Relaxed structures from a DFT study of a Si vacancy near the interface of Si2N2O on Si(001)

They can include metastable forms and reference structures, such as a clean host or a free molecule. Learned potentials proposed many of the starting structures, and made any amorphous part.

A periodic cell (H8N50O25Si160), relaxed in r2SCAN:
243
Lattice="11.5491 0 0 0 11.5491 0 -0.0578 0.2343 28.0609" pbc="T T T"
O 7.358 7.551 0.11
N 11.334 0.296 0.188
N 3.684 3.212 0.245
Si 6.509 0.162 0.569
Si 5.387 3.228 0.636
Si 9.501 3.946 0.793
Si 1.405 0.327 0.894
Si 5.89 7.646 0.872
Si 1.389 7.755 0.919
Si 9.685 0.152 0.975
Si 10.503 7.824 1.007
O 6.004 1.689 1.062
Si 2.279 3.978 1.062
Si 1.911 9.81 2.039
Si 5.723 5.522 2.067
Si 9.675 5.896 2.12
Si 5.952 9.8 2.064
Si 9.76 9.713 2.228
Si 9.452 2.084 2.285
Si 2.012 5.936 2.319
Si 1.768 2.104 2.395
Si 7.681 5.817 3.442
Si 3.917 9.816 3.371
Si 7.777 9.657 3.538
Si 3.833 2.049 3.63
Si 0.008 5.773 3.581
Si 3.947 5.897 3.601
Si 0.098 9.767 3.6
Si 7.585 2.002 3.699
Si 11.385 2.072 3.711
Si 3.929 7.892 4.839
Si 3.859 0.097 4.887
Si 3.829 3.967 4.948
Si 7.676 3.967 4.928
Si 7.691 7.73 4.881
Si 0.026 7.775 4.89
Si 7.697 11.582 4.936
Si -0.01 0.104 4.987
Si 11.496 3.961 5.044
Si 1.977 7.795 6.226
Si 1.945 0.101 6.291
Si 5.763 0.07 6.285
Si 9.611 0.071 6.329
Si 1.916 3.942 6.315
Si 5.755 3.975 6.292
Si 9.566 3.952 6.348
Si 5.79 7.821 6.284
Si 9.628 7.761 6.26
Si 5.776 2.028 7.623
Si 1.94 5.875 7.628
Si 1.93 9.706 7.628
Si 1.937 2.018 7.656
Si 9.599 2.011 7.669
Si 5.751 5.88 7.654
Si 9.601 5.87 7.683
Si 5.775 9.728 7.67
Si 9.604 9.684 7.663
Si -0.003 2.015 9.002
Si 3.86 2.038 9.002
Si 7.674 2.021 9.019
Si 0.015 5.836 8.992
Si 3.831 5.842 9.019
Si 7.669 5.857 9.032
Si 0.007 9.695 9.002
Si 3.842 9.725 9.02
Si 7.683 9.73 9.042
Si 0.012 7.746 10.334
Si 3.832 7.771 10.34
Si 0 0.098 10.353
Si 3.848 0.136 10.366
Si 7.677 0.125 10.402
Si 0.005 3.92 10.395
Si 3.827 3.923 10.418
Si 7.676 3.919 10.413
Si 7.662 7.783 10.363
Si 9.624 7.742 11.645
Si 9.63 0.11 11.721
Si 1.924 0.171 11.722
Si 5.733 7.738 11.708
Si 1.926 7.773 11.7
Si 5.742 0.134 11.768
Si 1.903 3.913 11.814
Si 5.745 3.894 11.791
Si 9.624 3.905 11.763
Si 5.704 9.685 12.987
Si 9.633 9.666 12.952
Si 1.914 9.753 12.958
Si 5.757 5.826 13.116
Si 1.928 5.883 13.116
Si 9.584 5.869 13.061
Si 9.668 1.988 13.172
Si 1.895 2.006 13.257
Si 5.73 2.018 13.251
Si 7.674 9.544 14.204
Si 3.78 9.704 14.341
Si 0.008 9.83 14.282
Si 11.5 5.996 14.391
Si 7.743 1.942 14.523
Si 3.858 5.812 14.507
Si 7.686 5.78 14.472
Si -0.026 2.044 14.689
Si 3.795 1.991 14.703
Si 7.663 11.369 15.587
Si 3.78 7.809 15.724
Si 7.601 7.752 15.735
Si -0.019 8 15.667
Si 0.004 4.193 15.848
Si 7.825 3.889 15.903
Si 3.796 11.447 15.91
Si 11.44 11.497 15.939
Si 3.807 4.011 16.077
Si 9.559 8.22 16.91
Si 5.847 10.692 16.882
Si 1.853 7.868 17.082
Si 5.652 8.175 17.069
Si 5.891 3.677 17.215
Si 9.367 11.116 17.161
Si 9.742 4.417 17.322
Si 1.802 4.646 17.324
Si 1.822 11.105 17.259
O 9.288 1.016 17.979
N 1.688 6.304 18.026
N 1.896 9.446 17.984
N 9.105 9.589 18.055
N 6.072 2.196 18.248
H 10.091 3.349 18.283
O 5.319 7.274 18.445
O 1.503 3.505 18.487
Si 9.767 6.578 18.463
N 1.922 0.657 18.605
N 6.299 4.699 18.616
Si 6.148 0.494 18.705
N 8.259 7.149 19.098
Si 1.725 2.205 19.418
Si 5.494 5.976 19.431
Si 8.844 1.462 19.461
Si 6.633 3.265 19.489
Si 8.303 8.845 19.481
N 11.018 7.045 19.639
N 4.848 11.196 19.576
Si 3.311 0.335 19.704
Si 1.113 6.554 19.679
Si 1.654 9.447 19.691
N 7.498 0.472 19.846
N 8.234 3.018 19.941
H 7.915 6.67 19.926
O 6.815 9.369 19.934
N 3.369 2.042 19.967
N 4.095 5.131 19.99
O 0.082 9.646 20.059
N 2.111 7.903 20.339
O 10.115 1.168 20.422
N 2.523 10.621 20.607
Si 4.109 3.408 20.659
Si 10.84 8.387 20.733
Si 5.499 9.992 20.726
O 5.705 3.124 20.83
N 1.327 5.311 20.78
N 0.798 2.492 20.925
O 6.252 6.453 20.854
N 9.225 8.791 20.949
Si 2.987 5.468 21.238
N 4.735 8.576 21.451
Si 7.488 0.328 21.561
Si 10.834 2.071 21.567
Si 8.42 3.269 21.656
O 10.031 3.5 21.763
Si 1.321 3.902 21.787
Si 3.077 8.121 21.812
N 3.042 3.874 21.869
N 6.018 11.125 21.941
H 7.681 4.444 22.096
Si 5.907 7.423 22.147
O 11.5 8.135 22.199
Si 2.403 10.765 22.28
N 8.692 10.973 22.335
N 8.023 1.77 22.455
N 3.054 6.571 22.516
Si 8.681 9.289 22.495
O 3.593 11.71 22.738
N 7.209 8.394 22.795
O 1.053 11.414 22.832
N 2.562 9.244 22.985
Si 5.132 0.323 23.163
N 10.734 1.428 23.186
N 5.133 2.039 23.308
H 6.01 2.541 23.335
Si 9.124 0.729 23.384
N 0.764 4.272 23.432
N 5.362 6.378 23.527
H 6.909 8.601 23.748
Si 11.068 8.043 23.761
Si 0.785 1.087 23.864
N 2.157 2.137 23.91
N 9.743 9.148 23.925
O 7.825 5.822 24.024
Si 3.749 5.96 23.998
N 10.447 6.484 23.972
Si 3.831 2.596 24.228
N 3.458 4.302 24.43
Si 11.276 5.094 24.444
Si 2.16 9.335 24.643
Si 1.853 3.678 24.668
N 5.495 11.361 24.73
Si 6.421 6.011 24.783
N 0.863 8.163 24.842
Si 9.152 5.906 24.891
N 8.558 11.609 24.9
H 5.469 10.396 25.026
H 1.689 10.652 24.953
N 9.856 4.348 25.087
Si 9.256 10.089 25.288
O 0.557 0.744 25.433
N 3.204 6.77 25.425
O 6.221 4.704 25.727
O 6.442 7.347 25.725
O 3.428 9.298 25.73
N 4.113 2.009 25.872
N 0.689 5.482 25.874
Si 1.508 6.951 25.887
Si 5.458 0.973 25.974
N 6.875 2.017 26.073
O 8.146 9.281 26.163
Si 8.267 1.042 26.34
N 9.804 1.787 26.347
N 1.625 3.18 26.327
O 8.873 6.719 26.27
O 10.454 10.538 26.298
Si 9.727 3.467 26.525
Si 10.993 0.534 26.557
Si 7.716 7.808 26.621
Si 3.537 7.954 26.651
Si 6.739 3.599 26.855
Si 2.954 2.342 27.073
Si 0.825 4.366 27.276
O 5.493 11.623 27.342
N 1.975 7.67 27.39
N 8.329 3.918 27.464
H 10.065 8.159 27.645
O 4.693 8.008 27.749
O 2.413 0.946 27.752
N 10.791 4.015 27.757
N 8.135 0.382 27.986

A periodic cell (H8N50O25Si160, charge +3, net moment 1 μB), relaxed in r2SCAN:
243
Lattice="11.5491 0 0 0 11.5491 0 -0.0578 0.2343 28.0609" pbc="T T T"
O 7.356 7.525 0.113
N 11.375 0.235 0.161
O 6.065 2.912 0.289
N 3.498 3.439 0.278
Si 6.741 11.008 0.384
Si 9.504 3.977 0.747
Si 5.869 7.583 0.829
Si 9.77 0.071 0.949
Si 1.422 0.388 0.895
Si 1.36 7.816 0.888
Si 10.486 7.838 0.978
Si 2.055 4.128 1.062
Si 4.892 3.46 1.28
Si 1.911 9.862 2.01
Si 9.645 5.922 2.097
Si 5.968 9.6 2.143
Si 9.525 2.075 2.17
Si 5.603 5.663 2.179
Si 9.797 9.692 2.255
Si 1.654 2.207 2.366
Si 1.933 6.049 2.352
Si 3.869 2.274 3.328
Si 7.657 5.859 3.43
Si 3.891 9.883 3.351
Si 11.495 5.841 3.601
Si 7.833 9.634 3.561
Si 0.131 9.797 3.614
Si 11.363 2.103 3.744
Si 3.845 6.049 3.667
Si 7.956 2.004 3.822
Si 3.928 0.279 4.713
Si 3.807 4.041 4.897
Si 7.668 4.02 4.924
Si 7.696 7.733 4.919
Si 0.009 7.823 4.92
Si 3.895 8.013 4.892
Si 7.708 11.559 4.949
Si 0.001 0.137 4.991
Si 11.47 4.014 5.046
Si 5.748 0.147 6.241
Si 2.017 0.199 6.201
Si 1.918 3.983 6.291
Si 5.728 4.002 6.266
Si 9.626 7.8 6.293
Si 1.954 7.866 6.257
Si 5.779 7.868 6.292
Si 9.644 0.103 6.354
Si 9.567 3.989 6.371
Si 1.941 2.065 7.636
Si 5.773 2.073 7.616
Si 1.945 5.916 7.618
Si 5.747 5.912 7.642
Si 1.947 9.807 7.593
Si 5.764 9.793 7.644
Si 9.59 2.046 7.683
Si 9.592 5.909 7.706
Si 9.589 9.72 7.686
Si 0.006 2.047 8.993
Si 3.858 2.071 8.995
Si 7.664 2.055 9.025
Si 0.023 5.858 8.985
Si 3.834 5.866 9.015
Si 7.654 5.888 9.036
Si 0.024 9.766 8.98
Si 3.843 9.771 9.006
Si 7.663 9.781 9.041
Si 0.017 7.793 10.301
Si 3.833 7.809 10.323
Si -0.004 0.139 10.357
Si 3.847 0.167 10.362
Si 7.667 0.161 10.412
Si 0.008 3.949 10.391
Si 3.826 3.949 10.415
Si 7.668 3.952 10.417
Si 7.649 7.825 10.354
Si 9.626 7.772 11.622
Si 9.628 0.14 11.724
Si 1.927 0.199 11.718
Si 1.926 7.795 11.68
Si 5.731 7.76 11.707
Si 5.737 0.161 11.778
Si 1.903 3.931 11.81
Si 5.741 3.913 11.793
Si 9.625 3.926 11.756
Si 9.628 9.687 12.944
Si 1.911 9.773 12.94
Si 9.582 5.894 13.043
Si 5.697 9.707 12.992
Si 5.752 5.848 13.111
Si 1.927 5.904 13.101
Si 9.661 2.013 13.171
Si 1.895 2.026 13.253
Si 5.721 2.036 13.254
Si 7.681 9.546 14.215
Si 3.769 9.709 14.34
Si 0.013 9.844 14.277
Si 11.501 6.007 14.378
Si 7.738 1.956 14.526
Si 3.852 5.82 14.502
Si 7.687 5.785 14.462
Si 3.788 2.006 14.707
Si -0.026 2.061 14.685
Si 7.638 11.382 15.584
Si 7.584 7.745 15.737
Si 3.774 7.812 15.718
Si 11.515 8.007 15.654
Si 0.001 4.202 15.836
Si 7.817 3.899 15.902
Si 3.788 11.455 15.9
Si 11.43 11.512 15.924
Si 3.811 4.019 16.074
Si 9.552 8.224 16.902
Si 5.829 10.688 16.891
Si 1.848 7.865 17.082
Si 5.638 8.169 17.082
Si 5.891 3.674 17.232
Si 9.359 11.115 17.168
Si 9.74 4.418 17.312
Si 1.804 4.645 17.32
Si 1.809 11.099 17.265
O 9.277 1.009 17.978
N 1.69 6.304 18.014
N 1.883 9.441 17.978
N 9.089 9.585 18.042
N 6.076 2.191 18.255
H 10.091 3.351 18.272
O 1.508 3.496 18.471
Si 9.762 6.57 18.459
O 5.321 7.268 18.456
N 1.925 0.645 18.603
N 6.307 4.692 18.628
Si 6.147 0.491 18.721
N 8.25 7.138 19.084
Si 1.732 2.197 19.408
Si 5.497 5.966 19.445
Si 8.844 1.451 19.469
Si 6.639 3.257 19.503
Si 8.293 8.831 19.483
N 11.023 7.036 19.618
N 4.86 11.186 19.598
Si 3.32 0.327 19.704
Si 1.12 6.548 19.674
Si 1.657 9.44 19.696
N 7.496 0.462 19.852
N 8.243 3.008 19.946
H 7.912 6.657 19.914
N 3.376 2.033 19.955
N 4.096 5.116 19.983
O 6.815 9.359 19.953
O 0.084 9.634 20.063
N 2.123 7.893 20.331
O 10.123 1.152 20.417
N 2.536 10.612 20.606
Si 4.113 3.396 20.653
Si 10.839 8.369 20.722
O 5.707 3.106 20.843
N 1.334 5.305 20.772
Si 5.503 9.975 20.757
N 0.807 2.48 20.915
O 6.245 6.426 20.88
N 9.223 8.765 20.938
Si 2.995 5.452 21.235
N 4.749 8.555 21.49
Si 7.487 0.313 21.566
Si 10.846 2.056 21.557
Si 8.436 3.259 21.66
O 10.048 3.485 21.766
Si 1.326 3.894 21.767
Si 3.084 8.104 21.81
N 3.045 3.857 21.867
N 6.026 11.106 21.984
H 7.695 4.432 22.101
Si 5.91 7.376 22.191
O 11.495 8.089 22.184
Si 2.415 10.748 22.278
N 8.699 10.944 22.313
N 8.04 1.751 22.454
N 3.068 6.555 22.513
Si 8.673 9.258 22.482
N 7.234 8.321 22.828
O 1.067 11.41 22.816
O 3.61 11.66 22.792
N 2.537 9.22 22.971
Si 5.143 0.287 23.222
N 10.752 1.41 23.182
Si 9.15 0.698 23.348
H 6.024 2.528 23.286
N 5.167 2.002 23.385
N 0.777 4.259 23.421
N 5.362 6.319 23.593
Si 11.039 7.997 23.736
H 6.96 8.516 23.792
Si 0.806 1.072 23.856
N 2.192 2.108 23.936
N 10.379 6.441 23.924
N 9.736 9.116 23.906
Si 3.734 5.946 24.002
O 7.745 5.599 24.159
Si 3.86 2.594 24.271
N 3.462 4.289 24.434
Si 11.262 5.08 24.403
Si 1.862 3.652 24.638
Si 2.124 9.32 24.617
N 0.827 8.151 24.821
N 5.452 11.335 24.826
Si 9.13 5.83 24.895
Si 6.353 5.887 24.903
H 1.655 10.631 24.945
N 8.571 11.564 24.863
N 9.88 4.287 25.063
H 5.223 10.398 25.131
Si 9.26 10.04 25.263
O 0.574 0.743 25.432
N 3.17 6.755 25.429
O 3.405 9.289 25.705
O 6.436 7.264 25.78
N 0.606 5.538 25.857
Si 1.473 6.965 25.875
Si 5.444 0.993 26.026
N 4.14 2.077 25.957
O 6.106 4.645 25.972
N 6.902 1.962 26.102
O 8.136 9.239 26.15
Si 8.292 0.985 26.265
N 1.606 3.238 26.317
O 8.901 6.688 26.265
O 10.459 10.5 26.273
N 9.802 1.739 26.378
Si 11.01 0.488 26.533
Si 9.734 3.427 26.5
Si 7.731 7.755 26.615
Si 3.512 7.95 26.63
Si 6.784 3.483 26.944
Si 2.945 2.473 27.11
Si 0.763 4.433 27.212
N 8.351 3.914 27.439
N 1.954 7.689 27.382
O 5.497 11.663 27.459
H 10.005 8.228 27.637
N 10.778 3.988 27.732
O 4.679 8.044 27.731
O 2.459 1.06 27.807
N 8.223 11.717 27.903

A periodic cell (H8N50O25Si160, charge +4), relaxed in r2SCAN:
243
Lattice="11.5491 0 0 0 11.5491 0 -0.0578 0.2343 28.0609" pbc="T T T"
O 7.357 7.525 0.113
N 11.374 0.235 0.161
O 6.065 2.915 0.29
N 3.496 3.44 0.282
Si 6.741 11.007 0.38
Si 9.503 3.983 0.742
Si 5.87 7.583 0.827
Si 9.768 0.07 0.946
Si 1.419 0.39 0.894
Si 1.362 7.817 0.886
Si 10.487 7.841 0.978
Si 2.054 4.133 1.06
Si 4.892 3.465 1.278
Si 1.912 9.864 2.014
Si 9.646 5.924 2.098
Si 5.969 9.601 2.141
Si 9.525 2.078 2.163
Si 5.604 5.665 2.181
Si 9.799 9.693 2.257
Si 1.652 2.212 2.368
Si 1.936 6.052 2.354
Si 3.865 2.277 3.332
Si 7.66 5.86 3.43
Si 3.894 9.886 3.35
Si 11.498 5.844 3.601
Si 7.834 9.635 3.559
Si 0.133 9.8 3.615
Si 11.359 2.105 3.746
Si 3.848 6.05 3.669
Si 7.982 2.007 3.837
Si 3.93 0.282 4.716
Si 3.812 4.045 4.903
Si 7.678 4.027 4.93
Si 7.699 7.735 4.919
Si 0.011 7.826 4.924
Si 3.897 8.017 4.893
Si 0.003 0.139 4.996
Si 7.712 11.557 4.953
Si 11.478 4.02 5.052
Si 5.752 0.149 6.242
Si 2.02 0.2 6.203
Si 1.924 3.984 6.297
Si 5.735 4.001 6.268
Si 9.628 7.803 6.294
Si 1.958 7.868 6.257
Si 5.783 7.869 6.291
Si 9.645 0.103 6.357
Si 9.573 3.994 6.376
Si 1.946 2.065 7.641
Si 5.778 2.074 7.62
Si 1.949 5.923 7.624
Si 5.751 5.915 7.643
Si 1.949 9.808 7.596
Si 5.768 9.794 7.643
Si 9.595 2.049 7.686
Si 9.599 5.916 7.71
Si 9.593 9.721 7.689
Si 0.01 2.048 8.995
Si 3.866 2.07 8.998
Si 7.669 2.055 9.028
Si 0.027 5.859 8.988
Si 3.842 5.865 9.018
Si 7.659 5.887 9.037
Si 0.027 9.765 8.981
Si 3.849 9.77 9.004
Si 7.667 9.78 9.042
Si 0.021 7.796 10.303
Si 3.838 7.813 10.325
Si -0.001 0.139 10.356
Si 3.851 0.163 10.36
Si 7.671 0.159 10.412
Si 0.011 3.949 10.39
Si 3.828 3.949 10.416
Si 7.671 3.955 10.419
Si 7.654 7.826 10.355
Si 9.631 7.765 11.624
Si 9.634 0.137 11.725
Si 1.932 0.201 11.714
Si 1.93 7.793 11.679
Si 5.739 7.755 11.71
Si 5.743 0.158 11.78
Si 1.905 3.932 11.808
Si 5.744 3.911 11.795
Si 9.63 3.924 11.755
Si 9.627 9.683 12.943
Si 1.913 9.774 12.931
Si 9.581 5.89 13.044
Si 5.698 9.705 12.995
Si 5.754 5.846 13.112
Si 1.928 5.903 13.097
Si 1.896 2.027 13.247
Si 9.659 2.013 13.168
Si 5.719 2.032 13.251
Si 7.69 9.534 14.226
Si 3.765 9.706 14.341
Si 0.021 9.845 14.276
Si 11.505 6.003 14.378
Si 7.738 1.954 14.526
Si 3.849 5.819 14.501
Si 7.69 5.776 14.464
Si 3.785 2.008 14.707
Si -0.023 2.063 14.684
Si 11.506 8.005 15.648
Si 7.625 11.381 15.58
Si 7.578 7.732 15.743
Si 3.77 7.809 15.714
Si -0.003 4.2 15.834
Si 7.813 3.893 15.904
Si 3.785 11.457 15.893
Si 11.424 11.517 15.914
Si 3.809 4.018 16.07
Si 9.551 8.223 16.903
Si 5.821 10.686 16.895
Si 1.845 7.863 17.087
Si 5.63 8.164 17.087
Si 5.886 3.67 17.238
Si 9.357 11.113 17.174
Si 9.739 4.417 17.316
Si 1.802 4.647 17.326
Si 1.802 11.098 17.27
O 9.269 1.008 17.974
N 1.686 6.306 18.013
N 1.874 9.44 17.972
N 9.082 9.582 18.035
N 6.073 2.189 18.253
H 10.097 3.353 18.276
O 1.506 3.495 18.467
Si 9.76 6.566 18.467
O 5.314 7.263 18.456
N 1.922 0.646 18.6
N 6.305 4.691 18.626
Si 6.144 0.491 18.727
N 8.245 7.137 19.08
Si 1.729 2.198 19.411
Si 5.493 5.963 19.449
Si 8.843 1.451 19.47
Si 6.638 3.256 19.504
Si 8.286 8.828 19.487
N 11.02 7.034 19.618
N 4.856 11.182 19.595
Si 3.317 0.326 19.706
Si 1.117 6.548 19.682
Si 1.651 9.439 19.699
N 7.495 0.46 19.851
N 3.374 2.031 19.949
N 8.242 3.008 19.943
H 7.902 6.654 19.908
O 6.809 9.359 19.944
N 4.093 5.112 19.982
O 0.076 9.631 20.051
N 2.119 7.894 20.329
O 10.126 1.15 20.41
N 2.529 10.612 20.602
Si 4.111 3.393 20.655
Si 10.835 8.37 20.724
O 5.705 3.102 20.841
N 1.333 5.301 20.772
Si 5.5 9.972 20.76
N 0.806 2.478 20.912
O 6.245 6.425 20.877
N 9.218 8.764 20.937
Si 2.994 5.449 21.237
N 4.748 8.551 21.485
Si 7.486 0.311 21.568
Si 10.845 2.054 21.556
Si 8.436 3.259 21.661
O 10.048 3.483 21.76
Si 1.324 3.89 21.77
Si 3.084 8.103 21.812
N 3.043 3.853 21.866
N 6.025 11.106 21.981
H 7.695 4.433 22.098
Si 5.909 7.373 22.193
O 11.495 8.095 22.182
Si 2.413 10.75 22.278
N 8.699 10.943 22.311
N 8.041 1.75 22.451
N 3.066 6.553 22.512
Si 8.67 9.258 22.485
N 7.231 8.323 22.826
O 1.065 11.409 22.816
O 3.609 11.669 22.771
N 2.541 9.222 22.971
Si 5.139 0.29 23.218
N 10.751 1.409 23.18
Si 9.151 0.697 23.348
H 6.029 2.526 23.303
N 5.167 2.005 23.382
N 0.776 4.256 23.42
N 5.36 6.318 23.591
Si 11.039 7.999 23.737
H 6.956 8.517 23.79
Si 0.806 1.072 23.856
N 2.191 2.107 23.936
N 10.38 6.442 23.922
N 9.735 9.116 23.907
Si 3.733 5.946 24.003
O 7.744 5.601 24.156
Si 3.86 2.595 24.271
N 3.46 4.29 24.434
Si 11.26 5.081 24.401
Si 1.86 3.652 24.639
Si 2.126 9.322 24.618
N 0.828 8.154 24.82
N 5.445 11.336 24.821
Si 9.129 5.833 24.892
Si 6.353 5.887 24.902
H 1.661 10.635 24.944
N 8.57 11.564 24.862
N 9.879 4.289 25.061
H 5.222 10.396 25.126
Si 9.258 10.04 25.264
O 0.573 0.743 25.432
N 3.17 6.756 25.429
O 3.407 9.29 25.706
O 6.434 7.264 25.78
N 0.608 5.538 25.854
Si 1.473 6.967 25.873
Si 5.441 0.992 26.024
N 4.14 2.078 25.958
O 6.106 4.644 25.97
N 6.9 1.961 26.102
O 8.133 9.241 26.15
Si 8.291 0.986 26.264
N 1.606 3.237 26.319
O 8.901 6.691 26.263
O 10.457 10.501 26.275
N 9.801 1.74 26.378
Si 11.008 0.488 26.531
Si 9.733 3.428 26.497
Si 7.73 7.755 26.613
Si 3.514 7.95 26.63
Si 6.782 3.483 26.942
Si 2.945 2.473 27.11
Si 0.762 4.435 27.209
N 8.35 3.915 27.438
N 1.954 7.69 27.382
O 5.496 11.659 27.456
H 10.004 8.229 27.637
N 10.777 3.991 27.731
O 4.677 8.043 27.735
O 2.46 1.062 27.813
N 8.223 11.717 27.904

A periodic cell (H8N50O25Si160, charge +2), relaxed in r2SCAN:
243
Lattice="11.5491 0 0 0 11.5491 0 -0.0578 0.2343 28.0609" pbc="T T T"
O 7.359 7.531 0.106
N 11.307 0.232 0.175
O 6.026 2.921 0.214
N 3.457 3.37 0.345
Si 6.703 11.005 0.387
Si 9.44 3.942 0.759
Si 5.876 7.579 0.83
Si 1.366 0.33 0.894
Si 1.347 7.8 0.902
Si 9.691 0.091 0.969
Si 10.469 7.83 0.99
Si 2.049 4.116 1.105
Si 4.903 3.436 1.269
Si 1.895 9.841 2.032
Si 9.629 5.903 2.095
Si 5.969 9.59 2.147
Si 9.211 2.07 2.222
Si 1.219 2.244 2.223
Si 5.632 5.652 2.162
Si 9.762 9.694 2.256
Si 1.94 6.045 2.382
Si 3.898 9.872 3.341
Si 4.821 2.257 3.406
Si 7.663 5.846 3.465
Si 11.485 5.826 3.599
Si 7.813 9.667 3.595
Si 0.1 9.796 3.614
Si 7.322 2.04 3.697
Si 11.097 2.106 3.736
Si 3.889 6.028 3.658
Si 3.979 0.291 4.661
Si 7.7 0.081 4.945
Si 3.984 4 4.863
Si 7.716 3.998 4.95
Si 7.7 7.743 4.924
Si 0.008 7.819 4.917
Si 3.91 7.998 4.885
Si 11.53 0.149 4.971
Si 11.492 3.999 5.039
Si 2.03 0.229 6.14
Si 2.001 3.919 6.196
Si 1.966 7.854 6.237
Si 5.763 0.13 6.259
Si 9.616 0.109 6.334
Si 5.816 4.064 6.331
Si 9.629 7.803 6.298
Si 5.79 7.877 6.303
Si 9.592 3.997 6.374
Si 1.964 9.818 7.548
Si 1.969 2.059 7.616
Si 5.788 2.081 7.611
Si 1.986 5.868 7.552
Si 9.608 2.047 7.676
Si 9.617 5.91 7.706
Si 5.775 5.951 7.69
Si 9.603 9.737 7.675
Si 5.767 9.792 7.664
Si 0.027 2.044 8.977
Si 3.874 2.071 8.99
Si 7.683 2.055 9.022
Si 0.066 5.845 8.955
Si 3.835 5.868 9.011
Si 0.045 9.767 8.958
Si 3.836 9.772 9.002
Si 7.682 9.784 9.043
Si 7.692 5.904 9.058
Si 0.017 0.137 10.345
Si 0.056 7.786 10.274
Si 3.828 7.809 10.319
Si 3.854 0.171 10.358
Si 7.68 0.165 10.41
Si 0.028 3.944 10.379
Si 3.835 3.95 10.412
Si 7.682 3.953 10.416
Si 7.673 7.836 10.368
Si 9.663 7.776 11.612
Si 9.646 0.138 11.716
Si 1.937 0.197 11.721
Si 1.936 7.799 11.691
Si 5.734 7.766 11.696
Si 5.745 0.16 11.77
Si 1.915 3.93 11.812
Si 5.751 3.915 11.791
Si 9.644 3.925 11.751
Si 9.65 9.687 12.942
Si 9.599 5.896 13.037
Si 5.702 9.708 12.984
Si 1.919 9.774 12.953
Si 1.935 5.904 13.106
Si 5.758 5.852 13.105
Si 9.677 2.01 13.169
Si 1.903 2.025 13.258
Si 5.731 2.037 13.252
Si 7.684 9.552 14.194
Si 3.785 9.713 14.343
Si 0.019 9.846 14.284
Si 11.508 6.008 14.383
Si 7.749 1.952 14.519
Si 3.864 5.821 14.503
Si 7.696 5.793 14.452
Si 3.801 2 14.708
Si -0.018 2.055 14.689
Si 7.661 11.375 15.584
Si 3.781 7.814 15.723
Si 7.597 7.757 15.725
Si -0.019 8.008 15.664
Si 0.009 4.2 15.84
Si 7.824 3.901 15.895
Si 3.795 11.453 15.913
Si 11.441 11.507 15.942
Si 3.816 4.017 16.077
Si 9.555 8.224 16.902
Si 5.846 10.687 16.884
Si 1.856 7.866 17.083
Si 5.651 8.169 17.075
Si 5.897 3.676 17.226
Si 9.365 11.115 17.163
Si 9.742 4.417 17.308
Si 1.809 4.641 17.32
Si 1.822 11.1 17.263
O 9.279 1.008 17.986
N 1.698 6.3 18.021
N 1.895 9.441 17.988
N 9.097 9.586 18.052
N 6.073 2.189 18.256
H 10.08 3.346 18.269
Si 9.764 6.571 18.449
O 1.509 3.497 18.481
O 5.327 7.267 18.454
N 1.928 0.645 18.612
N 6.304 4.689 18.632
Si 6.145 0.486 18.713
N 8.253 7.138 19.085
Si 1.732 2.196 19.412
Si 5.498 5.967 19.442
Si 8.841 1.449 19.47
Si 6.633 3.253 19.503
Si 8.297 8.832 19.477
N 11.024 7.032 19.621
N 4.857 11.186 19.601
Si 3.318 0.327 19.71
Si 1.119 6.544 19.672
Si 1.659 9.439 19.697
N 7.49 0.463 19.856
H 7.918 6.656 19.916
N 3.373 2.033 19.97
N 8.238 3.005 19.951
N 4.098 5.119 19.996
O 6.819 9.358 19.966
O 0.087 9.633 20.076
N 2.12 7.891 20.339
O 10.117 1.154 20.428
N 2.533 10.613 20.617
Si 4.112 3.399 20.661
Si 10.841 8.363 20.721
N 1.333 5.303 20.779
Si 5.499 9.977 20.755
N 0.806 2.48 20.927
O 5.705 3.104 20.85
O 6.244 6.43 20.88
N 9.224 8.758 20.94
Si 2.992 5.456 21.242
N 4.741 8.559 21.493
Si 7.477 0.313 21.566
Si 10.842 2.059 21.564
Si 8.429 3.255 21.662
O 10.04 3.484 21.777
Si 1.327 3.895 21.775
Si 3.075 8.106 21.816
N 3.046 3.86 21.88
N 6.016 11.109 21.99
H 7.689 4.428 22.105
Si 5.904 7.382 22.184
O 11.496 8.082 22.187
Si 2.406 10.75 22.286
N 8.691 10.942 22.308
N 8.03 1.749 22.459
N 3.054 6.557 22.524
Si 8.67 9.255 22.475
N 7.226 8.327 22.828
O 1.059 11.405 22.84
O 3.596 11.67 22.8
N 2.534 9.223 22.983
Si 5.131 0.286 23.227
N 10.742 1.408 23.189
Si 9.14 0.694 23.345
H 6.006 2.533 23.295
N 5.156 2.001 23.409
N 0.777 4.263 23.436
N 5.35 6.322 23.584
Si 11.037 7.992 23.735
H 6.94 8.543 23.783
Si 0.79 1.069 23.873
N 10.38 6.437 23.931
N 9.735 9.112 23.901
N 2.173 2.107 23.96
Si 3.723 5.944 24.006
O 7.747 5.611 24.143
Si 3.842 2.591 24.287
Si 11.257 5.077 24.416
N 3.45 4.287 24.452
Si 2.114 9.313 24.627
Si 1.85 3.653 24.661
N 0.822 8.139 24.829
N 5.425 11.323 24.833
Si 9.126 5.829 24.894
Si 6.349 5.89 24.88
N 8.557 11.552 24.855
H 1.637 10.62 24.968
N 9.874 4.285 25.068
H 5.159 10.393 25.135
Si 9.249 10.032 25.254
N 3.161 6.747 25.44
O 0.549 0.746 25.453
O 3.397 9.281 25.716
O 6.428 7.251 25.78
O 6.087 4.632 25.917
N 0.588 5.53 25.888
Si 1.464 6.956 25.89
Si 5.415 0.985 26.03
N 4.107 2.064 25.976
N 6.876 1.95 26.075
O 8.121 9.232 26.133
Si 8.26 0.971 26.253
N 1.592 3.238 26.346
O 8.896 6.687 26.261
O 10.444 10.491 26.269
N 9.765 1.734 26.37
Si 10.968 0.485 26.538
Si 9.71 3.422 26.501
Si 7.724 7.75 26.609
Si 3.505 7.941 26.642
Si 6.765 3.481 26.894
Si 2.915 2.443 27.139
Si 0.728 4.416 27.242
N 8.32 3.925 27.406
N 1.948 7.68 27.395
O 5.457 11.666 27.466
H 10.01 8.218 27.641
O 4.677 8.035 27.736
O 2.41 1.03 27.827
N 10.745 3.952 27.76
N 8.179 11.704 27.884
